| Crystal | Symmetry | Method | Remark | Formation energy per atom [eV per atom] |
|---|---|---|---|---|
| CoRuIrMgC | Pmmm | MACE-MPA-0 (machine-learned potential) | - | -0.07 |
| CoRhNiAg | Cmm2 | DFT-r2SCAN | doubtful: it includes the strain energy of another functional's geometry | 0.29 |
| Rb4ZrTiAs4 | I222 | r2SCAN+SOC | - | -0.85 |
| Y2TeS | P63/mmc | DFT-PBEsol | - | -1.84 |
| Hf3ZrP4 | P3m1 | BEEF-vdW | - | -1.30 |
| MoAl2C2 | P-6m2 | PET-OMAD-S (machine-learned potential) | - | 0.18 |
| Pt5ScAs | P4/mmm | DFT-HSE06 | - | -0.95 |
| TiFeNiZn | F-43m | DFT-r2SCAN | - | -0.19 |
| PdSrF6 | R-3 | DFT-r2SCAN | - | -2.55 |
| Mo4C3 | R-3m | MACE-MPA-0 (machine-learned potential) | - | 0.00 |
| ScIr2Ga4 | R-3m | optB88-vdW | doubtful: it includes the strain energy of another functional's geometry | -0.57 |
| PbSi4C4Sn | Cm | PET-MAD-S 1.6 (machine-learned potential) | - | 0.50 |
| NiPdHf2Si4 | Pm | optB88-vdW | doubtful: it includes the strain energy of another functional's geometry | -0.35 |
| Cu3AsS3Se | Ama2 | DFT-HSE06 | doubtful: it includes the strain energy of another functional's geometry | -0.26 |
| In4SrBaO8 | P1 | DFT (LDA) | doubtful: it includes the strain energy of another functional's geometry | -2.17 |
| CuPS2 | R3m | DFT-PBEsol | - | -0.06 |